{"compound": "cubic BP", "space_group": "No. 216", "system": "interstitial Li atom at a coherent twin interface on the (111) plane, a rotation twin, charge +1, relative to its lowest site in the bulk on the polar fault's lower-energy side", "method": "r²SCAN (VASP)", "remark": "not checked against measurements; uncertain by about 0.005 eV from the potential step across the fault", "site energy at 4.9 Å from the fault center toward the anion face, next to 4 P [eV]": 0.853, "site energy at 7.5 Å from the fault center toward the anion face, next to 4 P [eV]": 0.854}
{"compound": "cubic Au", "space_group": "No. 225", "system": "Hf solute atom at an Au lattice site, coherent TB on (111),, relative to its site in the bulk", "method": "r²SCAN (VASP)", "remark": "not checked against measurements", "segregation energy in a hexagonally stacked layer 0.0 Å from the fault centre [eV]": 0.040, "E_site at d = 2.4 Å from the fault center (cubic layer) [eV]": -0.008, "E_site at d = 4.8 Å from the fault center (cubic layer) [eV]": -0.003}
{"compound": "cubic Ge", "space_group": "No. 227", "system": "interstitial Cr atom at a coherent twin interface on the (111) plane, charge +1, relative to its lowest site in the bulk", "method": "HSE06 on r²SCAN geometries (VASP)", "remark": "not checked against measurements", "E_seg (0.0 Å from the fault midplane, coordinated by 6 Ge) [eV]": -0.111}
{"compound": "AlSb", "space_group": "F-43m", "system": "interstitial Na at the intrinsic stacking fault on (111), charge +1, relative to its lowest site in the bulk on the polar fault's lower-energy side", "method": "HSE06 on r²SCAN geometries (VASP)", "remark": "not checked against measurements; uncertain by about 0.005 eV from the potential step across the fault", "relative defect energy ΔE at a site with 3 aluminum and 3 antimony neighbours, 1.7 Å from the fault mid-plane on the cation-face side [eV]": -0.295}